## rhombohedral Ba4Nb2WO12 (barium niobium tungsten oxide) (R3m, no. 160)
r2SCAN with the gap of HSE06, with independent particles results
k (film, λ = 532 nm): 0.00
n (film, λ = 532 nm): 2.21

## SrTiN2 (P4/nmm)
r2SCAN with the gap of HSE06, with independent particles results
k (film, λ = 532 nm): 0.34
n (film, λ = 532 nm): 2.75

## Pb2ZrTiO6 (R3)
r2SCAN with the gap of HSE06, with independent particles results
k (film, λ = 532 nm): 0.00
n (film, λ = 532 nm): 2.51

## monoclinic Al3BN4 (Cm, no. 8)
r2SCAN with the gap of HSE06, with independent particles results
k (film, λ = 532 nm): 0.00
n (film, λ = 532 nm): 2.09